DFT results

CuCo (space group R-3m, #166) | r²SCAN+rVV10 | average DOS within approximately ±0.4 eV of the Fermi level: 0.568 states/eV per atom | electron spin polarization in an energy window around EF: -52.42 % | maximum site-projected spin moment: 1.930 μ_B
WMo3 (space group Fm-3m), (110) surface, 8.9 Å film | r²SCAN+SOC (remark: doubtful: it includes the strain energy of another functional's geometry) | surface energy σ: 3.19 J/m2
Cu2Ag (space group Cm, #8), neutral Cu antisite on the Ag site (CuAg) (site 1 of 3), 36 atoms per supercell | r2SCAN | average outward displacement of the defect's nearest neighbors: -0.056 Å | largest atomic shift in the host crystal: 0.168 Å
Sn2Ni3Sb(100) surface (space group Cmcm, #63), film thickness 17.7 Å | HSE06 | electron work function: 4.60 eV
ZnCa (space group R-3m, #166), Al on the Zn site (AlZn), substituted fraction x = 1/14 | SevenNet-0 (machine-learned potential) | substitution energy: -0.03 eV
MgSbSe2I(010) surface (space group C2/m, #12), film thickness 4.0 Å | HISS+SOC | theoretical direct band gap: 3.043 eV
CdPb2I6 (space group P-31m, #162), 2D form, thickness 1 layer | TASK | electron affinity: 3.07 eV
PtNiZr4Ge2Si2 (space group Cm, #8) | vdW-DF3-opt2 | average DOS within approximately ±0.4 eV of the Fermi level: 0.515 states/eV per atom
La3GeS2 (space group P-3m1) | HSE06 | theoretical band gap: 0.00 eV
NiRhTi2Sb2 (space group R3m, #160) | PBEsol | formation energy per atom: -0.67 eV per atom
Ba2ScTiO6 (space group Fm-3m) | optPBE-vdW | average DOS within approximately ±0.4 eV of the Fermi level: 0.693 states/eV per atom | maximum site-projected spin moment: 0.000 μ_B
CsGaS3 (space group P21/c), Ge substituting for Ga, 1 in 8 | HSE06 (remark: doubtful: it includes the strain energy of another functional's geometry) | substitution energy: 2.26 eV
corundum-type In2O3 (space group R-3c), (11-20) surface, 8.3 Å film | HISS | theoretical band gap: 2.92 eV [experiment: bulk In2O3 (corundum type, R-3c): band gap = 3.0 eV (approximate)]
titanium(IV) sulfide (TiS2) (space group I4_1/amd, #141), Re on the Ti site (ReTi), substituted fraction x = 1/8 | r²SCAN+rVV10 (remark: doubtful: the moment doesn't fit the electron count, so bands are partly filled on this k-mesh) | theoretical energy of the lowest unoccupied state relative to the highest occupied state: 0.000 eV
rock-salt cadmium(II) sulfide, Sc on the Cd site (ScCd), substituted fraction x = 1/16 | PBEsol | theoretical energy of the lowest unoccupied state relative to the highest occupied state: 0.000 eV | theoretical largest spacing between adjacent energy levels near the Fermi level: 0.207 eV [experiment: undoped CdS (phase not stated): band gap = 2.5 eV (macroscopic crystal)]
HgCdSeTe(010) surface (space group Pmc2_1, #26), film thickness 7.7 Å | HSE06 | ionization energy: 5.48 eV
Sn7Rh3 (space group Im-3m, #229) | optB88-vdW | average DOS within approximately ±0.4 eV of the Fermi level: 0.418 states/eV per atom
Pt2ZrS3Se3 (space group P3m1, #156), Te on the Se site (TeSe) (site 2 of 3), substituted fraction x = 1/12 | r²SCAN+rVV10 | theoretical largest spacing between adjacent energy levels near the Fermi level: 0.569 eV | theoretical energy of the lowest unoccupied state relative to the highest occupied state: 0.569 eV
Ni4Pt2Co (space group C2/m, #12) | PBEsol | net spin moment: 0.73 μB/atom
SnCdAsSb (space group R3m, #160), In on the Cd site (InCd), substituted fraction x = 1/7 | LDA | average DOS within approximately ±0.4 eV of the Fermi level: 0.152 states/eV per atom
ordered InAs0.8Sb0.2(100) surface (space group Imm2, #44), film thickness 8.7 Å | HISS+SOC | electron affinity: 3.81 eV
PdCo2Sc3(110) surface (space group P4/mmm, #123), film thickness 6.7 Å | PBEsol | electron spin polarization in an energy window around EF: 0.21 % | maximum site-projected spin moment: 0.112 μ_B
Cs2PbF6 (space group P-3m1), (11-20) surface, 12.8 Å film | PET-MAD-S 1.6+D3(BJ) (machine-learned potential) | surface energy σ: 0.42 J/m2
Fe3Mn (space group I4/mmm, #139) | r2SCAN (remark: doubtful: it includes the strain energy of another functional's geometry) | formation energy per atom: 0.45 eV per atom